PBEsol predicts that W diffusion along the coincidence interface of Ru(0001) with Ta-terminated WC-type TaN(0001) (commensurate 16:13 interface supercell, rotated 13.9°, TaN strained 2.2%/2.2%) (remark: the same calculation in r2SCAN missed its lab check; an idealized interface; metastable, as the host can rebuild around the defect) has a relative energy of the substitutional W–vacancy pair on Ru sites, referenced to the most stable W state there of 1.54 eV.